Simulation summary

Formula; Space group; Case; Theory; Result
vanadium monocarbide; Fm-3m, #225; at the lattice parameters of TaC; LDA; "electronic density of states near the Fermi level (within about 0.2 eV) 0.770 states/eV per atom; avg. Fermi velocity v_F 3.677 10⁵ m/s; maximum spin magnetic moment on a single atom 0.000 μB"
1T-titanium diselenide; -; -; LDA (VWN); "electronic density of states near the Fermi level (within about 0.2 eV) 0.330 states/eV per atom; avg. Fermi velocity v_F 4.247 10⁵ m/s"